GeSi3(11-20) (space group R3m, No. 160), 9.7 Å film, hydrogen-capped
functional: LDA
E_vac − E_VBM: 4.71 eV

AlGaP2(010) (space group Pmc21, No. 26), 13.3 Å film
functional: r²SCAN
E_vac − E_VBM: 5.64 eV

BiSb3Se2Te4 (space group Pm, No. 6), isolated sheet, 1 layer
functional: PBE+D3
remark: doubtful
E_vac − E_VBM: 4.08 eV

WSTe (space group P-3m1, No. 164), isolated sheet, 2 layers
functional: LDA
E_vac − E_VBM: 3.81 eV

GaAlN2 (space group Pmc21), (010) surface, 10.9 Å film
functional: PBE+D3(BJ)
E_vac − E_VBM: 5.83 eV

trirutile-type Ta2MgO6(100), 4.7 Å film
functional: LDA
E_vac − E_VBM: 8.34 eV

TiZrHfS6 (space group R3, No. 146), isolated sheet, 2 layers
functional: rev-vdW-DF2
E_vac − E_VBM: 6.38 eV

monoclinic HfO2(010) (space group P21/c, No. 14), 5.2 Å film
functional: HSE06@PBE
E_vac − E_VBM: 5.05 eV

In3Se2S (space group Cm, No. 8), isolated sheet, 2 layers
functional: HSE06@PBE
E_vac − E_VBM: 6.15 eV

ZrSnS2Se2 (space group Pm), sheet, 1 layer
functional: HSE06
remark: doubtful
E_vac − E_VBM: 6.48 eV

MoS2, point defect Mo_S (q = 0) in a sheet, 36-atom cell
functional: PBEsol
remark: doubtful
E_vac − E_VBM: 4.76 eV

WZnO4(001) (space group P2/c, No. 13), 10.0 Å film
functional: HSE06@PBE
E_vac − E_VBM: 9.03 eV

Cd2V2O7 (space group C2/m), (110) surface, 11.1 Å film
functional: r²SCAN
E_vac − E_VBM: 7.54 eV

Al2AsSb (space group R3m), (11-20) surface, 4.2 Å film
functional: HSE06@PBE
E_vac − E_VBM: 5.74 eV

Bi2Te2Se, point defect Te_Se (q = 0) in a sheet, under -1% of biaxial strain in its plane, 35-atom cell
functional: HSE06
E_vac − E_VBM: 5.68 eV

Ga2S3(11-20) (space group R-3, No. 148), 6.2 Å film
functional: PBE
remark: doubtful: the cells may differ in a second way, such as a distortion that only some of them made, so their differences needn't come from the stated change
E_vac − E_VBM: 6.42 eV